Calculated properties

When CCuNiY2 in P4/mmm is calculated with r2SCAN, the unscreened plasma energy of free electrons is 4.42 eV, the least unscreened plasma energy over polarisations is 3.81 eV, the lowest plasmon is 13.66 eV, the sunlight absorbed by an opaque piece is 47 %, the daylight through a 10 nm film is 33 % and the width of hyperbolic range is 0.00 eV.

When Ca3In2Zn4 in C2/m is calculated with r2SCAN, the unscreened plasma energy of free electrons is 4.49 eV, the least unscreened plasma energy over polarisations is 3.70 eV, the lowest plasmon is 11.82 eV, the plasmonic quality −ε1/ε2 at 633 nm is 0.85, the sunlight absorbed by an opaque piece is 34 % and the daylight through a 10 nm film is 35 %.